Computed values

ωB97M-V//r2SCAN+rVV10 run on ZrCp(NMe2)3 adsorbed on fluorinated β-Ga2O3(010), with 2.9 terminal F and 8.7 bridging F per nm², associative (non-dissociative) adsorption at 0.73 nm⁻² (remark: not checked against measurements; the surface is metastable, as it has a lower form; a bond of the surface opens) finished: electronic adsorption energy ΔE_ads, exothermic negative = -3.58 eV